{"compound": "D022 HfAl3", "system": "TiAl3 prototype, Pearson symbol tI8", "method": "r²SCAN", "remark": "not checked against measurements", "Sharvin conductance per unit area through the (001) plane [×10¹⁵ S/m²]": 0.470, "Sharvin conductance per unit area through the (100) plane [×10¹⁵ S/m²]": 0.520, "Sharvin conductance per unit area through the (110) plane [×10¹⁵ S/m²]": 0.464, "Sharvin conductance per unit area through the (101) plane [×10¹⁵ S/m²]": 0.514, "Sharvin conductance per unit area through the (111) plane [×10¹⁵ S/m²]": 0.473, "average Sharvin conductance per unit area over all plane orientations [×10¹⁵ S/m²]": 0.493}
{"compound": "elementary step PtF6* → PtF5* + F* on the Si-terminated (011) surface of PtSi (axes b < a < c)", "method": "rev-vdW-DF2", "remark": "this method missed its lab check; it probably has a faster way to split; further bonds break past the saddle", "activation energy from the adsorbed reactant [eV]": 0.02, "ETS relative to the gas-phase reactant [eV]": -6.39}
{"compound": "oxygen interstitial defect in amorphous In-Ga-Zn oxide of metal composition In:Ga:Zn = 3:1:1", "system": "site hosting a peroxo group at defect charge 0, one O having In neighbors at 2.19 and 2.24 Å, its partner Zn at 2.05 Å and In at 2.21 and 2.22 Å", "method": "HSE06", "remark": "a learned potential made the glass; not checked against measurements, and a related check on crystals missed; a single hole may be bound too weakly; one site in one model", "effective two-electron correlation energy (U_eff) [eV]": -0.51}
{"compound": "stack of amorphous Al2O3 on SnO(001)", "system": "the stack's interface 2", "method": "HISS", "remark": "one small model of the interface; the same calculation in HSE06 missed its lab check", "valence band discontinuity, Ev(SnO) − Ev(amorphous Al2O3) [eV]": 3.98, "conduction band step going from SnO up to amorphous Al2O3 [eV]": 2.12}
{"compound": "the reaction Al(C2H5)Cl2* → Al(C2H5)Cl* + Cl* on Al-terminated θ-CuAl2(001)", "method": "r2SCAN+rVV10//rev-vdW-DF2", "remark": "this method puts whole depositions too far uphill", "reaction energy at infinite separation of the adsorbed species [eV]": 0.22}
{"compound": "one Pt atom on free-standing pristine monolayer h-BN, at 6% biaxial tension", "method": "HSE06+rVV10 on r2SCAN+rVV10 geometries", "remark": "the same calculation in r2SCAN+rVV10 missed its lab check", "depth of the deepest binding site below the free-atom energy (positive if bound) [eV]": 2.00, "transition-state energy for penetration relative to the free atom [eV]": 1.53}
{"compound": "Ru", "space_group": "P63/mmc", "system": "strained along the (0001) plane normal, no lateral cell relaxation", "method": "r²SCAN", "remark": "past the first instability in r2SCAN", "lowest phonon frequency at 9% tensile strain (small-supercell wavevectors, translational modes excluded, negative if imaginary) [THz]": -2.46, "lowest phonon frequency at 15% tensile strain (small-supercell wavevectors, translational modes excluded, negative if imaginary) [THz]": -4.64}
{"compound": "InGaZnO4", "space_group": "P2/m", "system": "Co on Ga's site, Ga and Zn ordered in rows, charge +1, spin 3/2, about Cs symmetry, nucleus: Ga with 5 O at 1.86 to 2.14 Å, 3.32 Å from the atom with the most spin, mean of 2 alike", "method": "HSE06", "remark": "the ground state is unsure; the sign means little, as η is near 1", "⁶⁹Ga nuclear quadrupole coupling eQV_zz/h [MHz]": -10.3, "asymmetry parameter η": 0.95}
{"compound": "process e⁻ + WF(OH) → WF + OH⁻ (dissociative attachment, gas phase)", "method": "CCSD(T)//ωB97X-D3(BJ)", "remark": "not checked against measurements; a ground state's spin is unsure", "Eth (thermochemical, 0 K) [eV]": 3.64}
{"compound": "adsorbed CH3F on the Si-terminated (011) facet of IrSi (axes chosen so that b < a < c)", "method": "rev-vdW-DF2", "remark": "this method missed its lab check on binding energies", "harmonic ΔG_ads at 200 °C, 10 Pa [eV]": 0.70, "harmonic ΔG_ads at 300 °C, 10 Pa [eV]": 0.90, "harmonic ΔG_ads at 400 °C, 10 Pa [eV]": 1.10}
{"compound": "solid Ga(C4H11N)(Me)Cl2 (C4H11N has SMILES CC(C)(C)N)", "system": "molecular crystal, space group P212121, 4 formula units per primitive cell, hypothetical packing copied from the Al analogue", "method": "r2SCAN+rVV10//rev-vdW-DF2", "remark": "the same calculation in rev-vdW-DF2 missed its lab check on differences between like compounds", "static energy of sublimation ΔE_sub, phonons and molecular vibrations excluded [kJ/mol]": 121.2, "Δ_subH at 298 K [kJ/mol]": 115.8}
{"compound": "N on O's site with added F near the interface of amorphous Al2O3 on amorphous InGaZnO4", "system": "2.5 Å into the amorphous InGaZnO4 from interface 1", "method": "r²SCAN", "remark": "one site in one model; a nearby site is lower; a lower state of another sort isn't counted; includes a wider rearrangement of the stack; not checked against measurements", "fluorine binding energy (positive when bound, relative to the free atom) for a charge-conserving reaction at q = +2 [eV]": 3.26}
{"compound": "the gas-phase dissociative electron attachment e⁻ + SeH(OEt) → Se(OEt) + H⁻", "method": "r2SCAN-D4//ωB97X-D3(BJ)", "remark": "not checked against measurements", "Eth (thermochemical, 0 K) [eV]": 2.21}
{"compound": "Zr(MeCp) adsorbed on Si-terminated ZrSi2(021) (axes c < a < b)", "method": "rev-vdW-DF2", "shortest adsorbate-to-substrate Zr–Si bond distance [Å]": 2.65, "nearest-neighbor distance from adsorbate Zr to surface Zr [Å]": 3.14, "largest Zr-C bond length inside the adsorbate [Å]": 2.52, "longest C–C bond in the adsorbed species [Å]": 1.50}
{"compound": "hexagonal BN", "system": "Mn atom occupying a B lattice site", "method": "DD-RSH-CAM", "remark": "less sure for a partly filled d or f shell; this method missed its lab check", "ε(0/+) − Ev [eV]": 1.90, "Ec − ε(0/+) [eV]": 4.83, "ε(−/0) − Ev [eV]": 3.53, "Ec − ε(−/0) [eV]": 3.20}
{"compound": "the reaction Si3H8* → SiH3SiH2* + SiH3* on Si-terminated Mo3Si(110)", "method": "RPBE//rev-vdW-DF2", "remark": "an earlier saddle may be higher; it probably has a faster way to split", "activation energy from the adsorbed reactant [eV]": 0.39, "ETS relative to the gas-phase reactant [eV]": -0.56}
{"compound": "amorphous TiO2 with 4.1 OH/nm²", "system": "tetrakis(dimethylamido)titanium adsorbed on a full inhibitor layer of bis(dimethylamino)dimethylsilane (bound by SiMe2(NMe2)2 + H* → SiC4H12N* + C2H7N; 2.0 per nm²), less one molecule per cell,, surface cell area 1.46 nm², p = 10 Pa", "method": "transition-state theory on rev-vdW-DF2//r2SCAN+rVV10", "remark": "not checked against measurements; one patch of a glass that a learned potential made; with estimated vibrations", "log10(θ) at adsorption-desorption equilibrium for the intact molecule, 250 °C, reactions ignored": -10.2}
{"compound": "Hf(NEt2)4 adsorbed on bare W(110)", "system": "coverage 0.67 per nm², intact", "method": "vdW-DF2", "shortest N(adsorbate)-W(surface) bond length [Å]": 2.52}
{"compound": "amorphous SiO2 with a surface OH density of 4.1 nm⁻²", "system": "etch step (*O)3SiF + HCl(g) + NH3(g) → (*O)2SiClF + *OH + NH3(g) (HCl breaking the Si-O back bond, with NH3 as the proton's relay), Si site with initial bond lengths Si-F 1.58 Å and Si-O 1.60, 1.61, 1.63 Å, breaking the 1.63 Å bond, 1.45 nm² cell", "method": "HSE06-D3(BJ)//r2SCAN+rVV10", "remark": "one patch of a glass that a learned potential made; one site of one small amorphous model; the reference surface relaxed to a lower form; the surface is metastable, as it has a lower form", "calculated initial thin-slab band gap including surface states [eV]": 7.35, "E_HOMO (slab, before reaction, vs. vacuum) [eV]": -9.27, "slab LUMO energy vs. vacuum before the reaction step [eV]": -1.92, "calculated gap between the highest occupied and lowest unoccupied levels of the thin slab, surface states included, after the step and loss of any gaseous product [eV]": 7.33, "vacuum-referenced energy of the slab's highest occupied state after reaction and desorption of any volatile product [eV]": -9.39, "bottom of the slab's unoccupied states relative to vacuum at the end of the step, with any evolved gas removed [eV]": -2.05}
{"compound": "fcc Rh(100) with one adsorbed Rh atom per cell", "system": "surface cell area 116 Å²", "method": "PBEsol + Boltzmann transport", "remark": "the same calculation in r2SCAN missed its lab check", "complement of the specularity parameter, 1 - p (0 for specular scattering)": 0.554, "(ρ_film − ρ0)·t/2 for a thick film with two identical surfaces [μΩ cm nm]": 3.72, "σ_diff per defect [Å²]": 20.1, "increase in ρt over the clean surface, normalized to 1 defect per nm² [μΩ cm nm]": 1.35}
{"compound": "N dangling bond (backed by three Ga) with added H near the interface of Al2O3 on Al0.25Ga0.75N(0001)", "system": "1.2 Å inside Al0.25Ga0.75N from interface 2, Al2O3/Al0.25Ga0.75N on the (000-1) N face", "method": "HISS", "remark": "one site in one model; shallow levels aren't counted; a lower structure may be missing", "stable charge state across the Al0.25Ga0.75N band gap [e]": 0.00}
{"compound": "loss of one H atom from adsorbed CH2CNCH2 to the Ni/Si-terminated NiSi(111) surface, leaving CH2NCCH* and H*", "method": "r2SCAN+rVV10//rev-vdW-DF2", "remark": "not checked against measurements; the surface itself rearranges", "reaction energy at infinite separation of the adsorbed species [eV]": -0.13}
{"compound": "the reaction Al(CH3)2Cl* + TaBr5* → Al(CH3)2BrCl* + TaBr4* on Al-terminated Al3Ta(110)", "method": "rev-vdW-DF2", "remark": "this method puts whole depositions too far uphill", "reaction energy at infinite separation of the adsorbed species [eV]": -0.90}
{"compound": "substitutional Ag on the W site in freestanding 2H-WSe2 monolayer", "method": "r2SCAN+rVV10", "remark": "such values missed their lab check", "ε(2−/−) − Ev [eV]": 2.07, "Ec − ε(2−/−) [eV]": -0.37, "ε(-1/-2) − E_vac [eV]": -3.27}
{"compound": "wurtzite-type AlN with zinc substituted on 8.33% and hafnium on 8.33% of the cation sites", "system": "(0001) film, +2% epitaxial strain, one Al40Zn4Hf4N48 SQS supercell, single-domain state", "method": "r2SCAN+rVV10", "remark": "not checked against measurements", "e33 piezoelectric coefficient [C/m²]": 2.23, "e31 piezoelectric coefficient [C/m²]": -0.54, "e15 piezoelectric coefficient [C/m²]": -0.18, "clamped-film piezoelectric coefficient e31,f [C/m²]": -1.48}
{"compound": "a-In–Ga–Zn–O with cation ratio In:Ga:Zn = 4:2:3", "system": "O atom (bonded to 3 In and 1 Ga; 2.73 Å from the defect) at an O vacancy (charge +2; the missing O was bonded to 2 In and 2 Zn; nearest metals In at 2.2 Å, Zn at 2.3 Å, Zn at 2.4 Å, In at 2.5 Å and In at 3.4 Å)", "method": "r²SCAN", "remark": "not checked against measurements; a learned potential made the glass; without the cell's charged background, about 0.2 eV higher per unit of positive charge; with the core hole its sign may differ", "O 1s binding energy shift without final-state effects, relative to the O average in the defect-free film [eV]": 0.29, "change in the atom's initial-state O 1s binding energy on introducing the defect [eV]": 0.44}
{"compound": "one N atom replacing one O atom in amorphous Ga-Zn oxide (Ga:Zn atomic ratio 2:1)", "system": "q = 0, d(N–Ga) = 1.86, 1.91 Å, d(N–Zn) = 1.92 Å", "method": "r²SCAN", "remark": "a learned potential made the glass", "Bader effective charge of that N [e]": -1.20}
{"compound": "gas-phase dissociative electron attachment e⁻ + Si(NH2)(OMe) → Si(NH2) + OCH3⁻", "method": "ωB97M-V//ωB97X-D3(BJ)", "remark": "not checked against measurements", "Eth (thermochemical, 0 K) [eV]": 3.16}
{"compound": "w-AlN", "system": "Cl atom occupying a N lattice site, charge -1, spin 1/2, about Cs symmetry, nucleus: Al with 4 N at 1.83 to 1.90 Å, 5.22 Å from the atom with the most spin, mean of 4 alike", "method": "r2SCAN on HSE06 geometries", "remark": "the isotropic part lacks core polarization", "²⁷Al Fermi contact coupling A_iso [MHz]": 19.7, "²⁷Al anisotropic hyperfine constant b (A∥ = a + 2b) [MHz]": 1.00}
{"compound": "bare monoclinic ZrO2(-111)", "system": "C atom (bonded to 3 C and Ru; one of 2 alike) of intact adsorbed Ru(EtCp)2, coverage 0.75 per nm²", "method": "PBEsol ΔSCF on r2SCAN+rVV10 geometries", "remark": "its lab check passed, but had no case like this", "C 1s XPS binding energy referred to the vacuum level of the surface before adsorption and calibrated to a single measured peak [eV]": 290.22}
{"compound": "Hf_Mo+V_Te defect complex in free-standing 2H-MoTe2 single layer", "method": "dielectric-dependent range-separated hybrid r2SCAN", "remark": "such values missed their lab check", "ε(2−/−) − Ev [eV]": 1.51, "Ec − ε(2−/−) [eV]": 0.39, "ε(-1/-2) − E_vac [eV]": -3.88}
{"compound": "clean GaN(0001) with a 2×2 Ga-adatom reconstruction", "system": "neutral Si atom on Ga's site, surface supercell of 1.05 nm²", "method": "RPBE//r2SCAN+rVV10", "remark": "r2SCAN+rVV10 missed its lab check; the polar slab has an unscreened field", "segregation energy from the fifth atomic layer to an adatom's place (negative if favourable) [eV]": 1.08, "segregation energy from the fifth atomic layer to the top atomic layer (a site that bears an adatom) (negative if favourable) [eV]": 0.00, "segregation energy from the fifth atomic layer to the top atomic layer (a threefold site) (negative if favourable) [eV]": 0.48, "E_seg (atomic layer 5 → 3, negative if favorable) [eV]": -0.49}